Ga₂InF₉ (space group P-3c1) by r²SCAN => ΔHf -2.87 eV per atom